compound; space group; system; functional; remark; result
beta-Ga2O3; C2/m; Ni on Ga's site, on the Ga site with 6 O neighbours at a mean 2.00 Å, net spin 0 μB at charge +1 and 1 μB at charge 0; HSE06; such values missed their lab check; "relaxation energy in charge state +1, from the equilibrium geometry of charge state 0 1.00 eV; mean number of phonons emitted (Huang–Rhys factor) on relaxing in charge state +1 from the charge 0 geometry 19; effective phonon energy ħΩ in charge state +1, along the +1/0 configuration coordinate 45 meV; relaxation energy in charge state 0, from the equilibrium geometry of charge state +1 1.03 eV; mean number of phonons emitted (Huang–Rhys factor) on relaxing in charge state 0 from the charge +1 geometry 22; effective phonon energy ħΩ in charge state 0, along the +1/0 configuration coordinate 41 meV"
monoclinic HfO2; P21/c; point defect Os_Hf, N↑ − N↓ equivalent to 1 μB at q = -1 and 0 μB at q = -2; HSE06; such values missed their lab check; "relaxation energy in charge state -1, from the equilibrium geometry of charge state -2 1.16 eV; mean number of phonons emitted (Huang–Rhys factor) on relaxing in charge state -1 from the charge -2 geometry 40; effective phonon energy ħΩ in charge state -1, along the -1/-2 configuration coordinate 24 meV; relaxation energy in charge state -2, from the equilibrium geometry of charge state -1 0.99 eV; mean number of phonons emitted (Huang–Rhys factor) on relaxing in charge state -2 from the charge -1 geometry 37; effective phonon energy ħΩ in charge state -2, along the -1/-2 configuration coordinate 21 meV"
wurtzite GaN; -; point defect Si_N, N↑ − N↓ equivalent to 0 μB at q = +5 and 1 μB at q = +4; DD-r2SCAN; "it has rearranged away from the named sites; one charge is never the lowest (negative U); the same atoms are lower as another defect; an unsure charge correction; such values missed their lab check"; "relaxation energy in charge state +5, from the equilibrium geometry of charge state +4 0.73 eV; mean number of phonons emitted (Huang–Rhys factor) on relaxing in charge state +5 from the charge +4 geometry 33; effective phonon energy ħΩ in charge state +5, along the +5/+4 configuration coordinate 19 meV; relaxation energy in charge state +4, from the equilibrium geometry of charge state +5 1.16 eV; mean number of phonons emitted (Huang–Rhys factor) on relaxing in charge state +4 from the charge +5 geometry 49; effective phonon energy ħΩ in charge state +4, along the +5/+4 configuration coordinate 21 meV"
β-Si3N4; -; Ge_Si-V_N, 3-coordinate N site, mean N–Si bond length 1.73 Å, spin-only moments 0 μB (charge +3) and 1 μB (charge +2); HISS; "one charge is never the lowest (negative U); such values missed their lab check"; "relaxation energy in charge state +3, from the equilibrium geometry of charge state +2 1.73 eV; relaxation energy in charge state +2, from the equilibrium geometry of charge state +3 2.28 eV"
4H-SiC; -; point defect Be_C, cubic-like C lattice site (k), N↑ − N↓ = 2 at charge +2 and 3 at charge +1 (moments in μB), local-minimum but not lowest-energy structure at charge +2; DD-r2SCAN; "it has rearranged away from the named sites; one charge is never the lowest (negative U); such values missed their lab check"; "relaxation energy in charge state +2, from the equilibrium geometry of charge state +1 1.02 eV; relaxation energy in charge state +1, from the equilibrium geometry of charge state +2 1.20 eV"
diamond cubic Si; Fd-3m; point defect Sc_i, N↑ − N↓ equivalent to 2 μB at q = +1 and 3 μB at q = 0; HSE06; "the spin is unsure; such values missed their lab check"; "relaxation energy in charge state +1, from the equilibrium geometry of charge state 0 0.06 eV; mean number of phonons emitted (Huang–Rhys factor) on relaxing in charge state +1 from the charge 0 geometry 2.0; effective phonon energy ħΩ in charge state +1, along the +1/0 configuration coordinate 28 meV; relaxation energy in charge state 0, from the equilibrium geometry of charge state +1 0.05 eV; mean number of phonons emitted (Huang–Rhys factor) on relaxing in charge state 0 from the charge +1 geometry 1.8; effective phonon energy ħΩ in charge state 0, along the +1/0 configuration coordinate 27 meV"
α-quartz SiO2; P3221; point defect O_i, net spin moment: 1 μB for charge -1, 0 μB for charge -2, metastable defect configuration for charge -1; r²SCAN; such values missed their lab check; "relaxation energy in charge state -1, from the equilibrium geometry of charge state -2 1.73 eV; mean number of phonons emitted (Huang–Rhys factor) on relaxing in charge state -1 from the charge -2 geometry 60; effective phonon energy ħΩ in charge state -1, along the -1/-2 configuration coordinate 25 meV; relaxation energy in charge state -2, from the equilibrium geometry of charge state -1 2.11 eV; mean number of phonons emitted (Huang–Rhys factor) on relaxing in charge state -2 from the charge -1 geometry 68; effective phonon energy ħΩ in charge state -2, along the -1/-2 configuration coordinate 27 meV"
InGaZnO4; P2/m; interstitial O, with its cations ordered, net spin 0 μB at charge +2 and 1 μB at charge +1; DD-r2SCAN; "from an extrapolated curve; such values missed their lab check"; "relaxation energy in charge state +2, from the equilibrium geometry of charge state +1 2.43 eV; relaxation energy in charge state +1, from the equilibrium geometry of charge state +2 4.64 eV"